DFT results

Within mBJ, triclinic K6B2SbAsP2 [P1] is found to have a calculated band gap of 2.40 eV.
Within hybrid DFT (HSE06), trigonal ordered Hf0.2Zr0.8Se2 [P-3m1] is found to have a calculated band gap of 1.00 eV.
orthorhombic Rb2PtSe2 [Immm] ((100) in-plane biaxial strain of +1.2%) was studied in DFT (LDA), where its calculated band gap equals 0.82 eV.
Within hybrid DFT (HSE06), rhombohedral ZnGaAsS [R3m] ((0001) plane strained biaxially by +2.25%, remaining dimensions unchanged) is found to have a calculated band gap of 1.76 eV.
Within r²SCAN+D4, monoclinic AuAsS2 [Pm] is found to have a calculated band gap of 0.42 eV.
trigonal Li3YSc2S3Te3 [P31m] ((10-10) in-plane biaxial strain of +1.6%) was studied in DFT-PBEsol, where its calculated band gap equals 0.97 eV.
Within DFT (r2SCAN), Be2SiCN4 [I212121] is found to have a calculated band gap of 4.09 eV.
Within hybrid DFT (HSE06), Bi2As2STe5 [R3m] is found to have a calculated band gap of 0.69 eV.